TiSi₂ [Fddd], suspended (111)-oriented film, 0.87 nm in thickness,, cell setting a shortest and c longest, 14 layers thick, Si termination top and bottom with the cut 0.28 Å above the next Si layer, ordered adsorbed N at 4.4 nm⁻² on the top side only, 300 K, current flowing along [10-1] by r²SCAN (remark: not checked against measurements; for the clean film: partly reconstructed from the ideal cut) => ballistic conductance ratio G/G_clean (same crystallographic direction) 0.874